{"formula": "Al2C2Hf5Zr", "sg": "Amm2", "xc": "PET-OMat-S (machine-learned potential)", "transverse acoustic velocity v_T in polycrystalline form [km/s]": 2.895, "θ_D^el [K]": 368.3}